DFT results

Mo₂C in #60, vacancy-mediated migration of Ta, on the Mo site, paired with a V_Mo, axes a < c < b
functional: optB86b-vdW on r2SCAN geometries
remark: the same calculation in r2SCAN missed its lab check
extrinsic diffusion activation energy (fixed vacancy concentration): 2.58 eV